Calculated properties

When Nb6Ni16Ge7 (Fm-3m) is calculated with r2SCAN, the calculated electronic band gap is 0.00 eV. When Ba3Sb2O (Pbam) is calculated with r2SCAN+rVV10, the enthalpy of formation is -1.79 eV atom⁻¹. We ran r2SCAN (on a learned potential's structures, which DFT didn't relax again where its forces were small, with any size correction from that potential's own relaxations) on calcite-type InBO<sub>3</sub> (ion: Li, by: interstitial, directions: 1) and found that its lithium interstitial migration energy along the most favorable pathway is 0.953 eV. When monoclinic Ag<sub>16</sub>Cd<sub>7</sub>Ge<sub>8</sub>NbTe<sub>8</sub>Se<sub>24</sub> (No. 8) is calculated with r2SCAN+rVV10, the magnetic moment per atom is 0.00 μB per atom. When In2GeSe (I-42d) is calculated with r2SCAN, the lowest antisite pair formation energy is 1.46 eV. We ran HSE06 on orthorhombic Cu<sub>2</sub>GeTe<sub>2</sub>S (No. 44) and found that its enthalpy of formation is -0.21 eV atom⁻¹. When cubic AuNb<sub>3</sub> (No. 223) is calculated with r2SCAN (remark: the magnetic order is undecided), the magnetic moment per atom is 0.17 μB per atom. When orthorhombic Cu<sub>2</sub>RbI<sub>3</sub> (No. 63) is calculated with HSE06, the calculated electronic band gap is 3.58 eV. We ran r2SCANh on monoclinic AuMnO<sub>2</sub> (No. 12) and found that its enthalpy of formation is -1.35 eV atom⁻¹. We ran r2SCAN+rVV10 on triclinic NbIn<sub>7</sub>Hg<sub>16</sub>Ag<sub>8</sub>Se<sub>32</sub>(010) surface (No. 1) and found that its E<sub>surf</sub> is 0.35 J/m². We ran r2SCAN on the orthorhombic CsNd₂CuSe₄ (130) surface (Cmcm) (remark: 4f levels left out) and found that its valence band maximum below the vacuum level is 4.28 eV. When tetragonal Cu<sub>3</sub>PSe<sub>4</sub> (No. 121) is calculated with r2SCAN, the enthalpy of formation is -0.20 eV atom⁻¹.